Computed values

PBEsol run on Ga4N3As in P3m1 finished: intrinsic resistivity at 300 K = 49 μΩ-cm
PBEsol run on Ti2NbC2Si in P-6m2 finished: intrinsic resistivity at 300 K = 47 μΩ-cm
r2SCAN run on PtPdGeSi in Pmn21, lattice fixed to that of PtNiGeSi finished: intrinsic resistivity at 300 K = 15 μΩ-cm
PBEsol run on Y2ZnSb in Amm2 finished: intrinsic resistivity at 300 K = 43 μΩ-cm
r2SCAN run on TaGa in Cmcm finished: intrinsic resistivity at 300 K = 21 μΩ-cm
r2SCAN run on YZn2Ga in Amm2 finished: intrinsic resistivity at 300 K = 29 μΩ-cm
PBEsol run on TiP4 in C2/m finished: intrinsic resistivity at 300 K = 24 μΩ-cm
PBEsol run on TaWB in Cmcm finished: intrinsic resistivity at 300 K = 13 μΩ-cm
PBEsol run on V2W3 in R-3m finished: intrinsic resistivity at 300 K = 6 μΩ-cm
PBEsol run on LaAuAlSi2 in I4mm finished: intrinsic resistivity at 300 K = 24 μΩ-cm
PBEsol run on IrNi2InB in P4/mmm finished: intrinsic resistivity at 300 K = 44 μΩ-cm
r2SCAN run on CuTiGe in I4/mmm finished: intrinsic resistivity at 300 K = 13 μΩ-cm
r2SCAN run on NiAgCu2 in P2/m finished: intrinsic resistivity at 300 K = 4 μΩ-cm
PBEsol run on V3Cu4 in P6/mmm finished: intrinsic resistivity at 300 K = 39 μΩ-cm
r2SCAN run on TiCuAl6 in Fm-3m finished: intrinsic resistivity at 300 K = 9 μΩ-cm
PBEsol run on RhCu2Al4 in I4/mmm finished: intrinsic resistivity at 300 K = 13 μΩ-cm
r2SCAN run on TiMoSi in Ima2 finished: intrinsic resistivity at 300 K = 54 μΩ-cm
PBEsol run on Nb2Zn in I4/mmm finished: intrinsic resistivity at 300 K = 42 μΩ-cm
PBEsol run on SrCuIn in C2/m, lattice fixed to that of SrAgIn finished: intrinsic resistivity at 300 K = 51 μΩ-cm
r2SCAN run on ZrW2AlC2 in P63/mmc, lattice fixed to that of ZrTa2AlC2 (remark: doubtful) finished: intrinsic resistivity at 300 K = 124 μΩ-cm
r2SCAN run on V3Pd4 in P6/mmm finished: intrinsic resistivity at 300 K = 32 μΩ-cm
r2SCAN run on CaNiSn3 in I4mm finished: intrinsic resistivity at 300 K = 24 μΩ-cm
PBEsol run on WRu2Ir in Ama2 finished: intrinsic resistivity at 300 K = 17 μΩ-cm
PBEsol run on Ti4TaIr3 in I4/mmm finished: intrinsic resistivity at 300 K = 31 μΩ-cm